Computed values

InGaTe (space group P3m1), +2% uniaxial strain parallel to [0001] by PBEsol -> volume 26.3 Å³/atom
Ir2CuNiAl4 (space group C222) by HSE06 -> formation energy -0.83 eV/atom
WMoPt4 (space group P4/mmm), +2.4% uniaxial strain along [001], other dimensions held by r2SCAN -> mean distance to the nearest neighbour 2.759 Å, shortest distance from W to its first shell of neighbours 2.759 Å, longest distance from W to its first shell of neighbours 2.759 Å
Ag₂CdSnSe₃S (space group Pm) by PBEsol -> shear modulus (Hill average) 10.46 GPa, Young's modulus (Hill average) 29.37 GPa, highest zone-centre vibration of the computed cell 252.1 cm⁻¹, energy of mixing from Ag2CdSnS4 and Ag2CdSnSe4 in the Pm structure 18.39 meV/atom, Poisson's ratio (Hill average) 0.404, longitudinal speed of sound in a polycrystal 3.397 km/s
15R-zinc monosulfide, -1.5% uniaxial strain parallel to [11̄00] by r2SCAN -> static dielectric constant 8.4; vs experimental value: unstrained ZnS (phase not stated): static permittivity 8 (impurity-activated phosphor, unexcited, approximate value)
AuCu3-type YTl₃ by PBEsol (remark: without LO-TO splitting) -> highest zone-center phonon frequency 128 cm-1
InGa₅P₄As₂ (space group P1) by PBEsol -> calculated band gap 0.96 eV
VPd₂Cu (space group P4/mmm) by vdW-DF3-opt1 -> formation energy -0.20 eV/atom